Calculated properties

When CaYTe2 in P63/mmc is calculated with r²SCAN+rVV10, the first-step mass loss due to Te release is 11.1 %.

We ran r²SCAN+rVV10 on CaGeTe$_2$ in Pm, No. 6 and found that its first-step mass loss due to Te release is 34.7 %.